Compound; Space group; Method; Energy change on transforming this structure into a Pnma polymorph [eV per atom]; Energy change on transforming this structure into a Cmc21 polymorph [eV per atom]
NiP; Pbca; rev-vdW-DF2; 0.007; 0.005